Calculations on an In atom (neighbours O at 2.05, 2.06, 2.08 and 2.08 Å; nearest metal Zn at 3.00 Å; 2.4 Å from the defect) at an O vacancy (charge +2; the missing O was bonded to 1 In and 2 Zn; nearest metals Zn at 1.9 Å, Zn at 2.3 Å, In at 2.4 Å, Zn at 3.3 Å and In at 3.3 Å) in a-InGaZnO4 (cooling rate 270 K/ps) with HSE06 on r2SCAN geometries (remark: such values missed their lab check, which had only other elements; a learned potential made the glass) yield a quadrupole coupling constant C_Q of ¹¹⁵In of 535 MHz and an asymmetry parameter of the nuclear quadrupole interaction of 0.47.